Computed values

Within DFT-r2SCAN, hexagonal Ca3Mg2Hg3 [P6_3/mcm] is found to have a magnetic moment of 0.0 μ_B/atom.
Within DFT-r2SCAN, CoBe6 [R-3] is found to have a magnetic moment of 0.1 μ_B/atom.
CdIn2GeN4 [I-4] was studied in r2SCAN+rVV10, where its magnetic moment equals 0.0 μ_B/atom.
Within DFT-r2SCAN, Ra3AlN3 [P63/m] is found to have a magnetic moment of 0.0 μ_B/atom.
Fe5AlS8 [R-3m] was studied in DFT-r2SCAN, where its magnetic moment equals 0.2 μ_B/atom.
trigonal Cd2Hf(CN2)N2 [P-3m1] was studied in DFT-r2SCAN, where its magnetic moment equals 0.0 μ_B/atom.
Within r2SCAN+rVV10, rhombohedral PbZrO3 [R3m] is found to have a magnetic moment of 0.0 μ_B/atom.
Within DFT-r2SCAN, tetragonal NbMoSi4 [P4/mmm] is found to have a magnetic moment of 0.0 μ_B/atom.
rhombohedral LiCuH2 [R-3m] was studied in DFT-r2SCAN, where its magnetic moment equals 0.0 μ_B/atom.
Within DFT-r2SCAN, tetragonal Cu2GaAlSe4 [I-42m] is found to have a magnetic moment of 0.0 μ_B/atom.
NaCl-type GaN was studied in DFT-HSE06, where its magnetic moment equals 0.0 μ_B/atom.
orthorhombic ScAlTiO5 [Pnma] was studied in DFT-r2SCAN, where its magnetic moment equals 0.0 μ_B/atom.